Calculated properties

We ran PBEsol ΔSCF on r2SCAN+rVV10 geometries on a surface Rh atom (bonded to 9 Rh, and to Mo of the adsorbate; 0.1 Å above the adsorbate-free surface's top heavy atom) beside the adsorbed product of the step MoF6 → MoF5* + F* on pristine Rh(111) (adsorbate coverage of 1.01 per nm²) (remark: its lab check passed, but had no case like this; the product may have lower forms) and found that its Rh 3d5/2 BE (vs. EF, one-point calibration to experiment) is 307.55 eV and its Rh 3d5/2 binding energy shift relative to the substrate peak is 0.34 eV.